Calculated properties

Task: estimate the scalar-relativistic ωB97M-V result for a single gas-phase pair of neutral Tc atoms (lowest state found, referenced to the free atoms) (remark: not checked against measurements).
Answer: interaction energy (1.3 Å apart) 34.12 eV, interaction energy (1.4 Å apart) 17.75 eV, interaction energy (1.5 Å apart) 8.048 eV, interaction energy (1.6 Å apart) 2.580 eV, interaction energy (1.8 Å apart) -1.475 eV and interaction energy (2 Å apart) -1.736 eV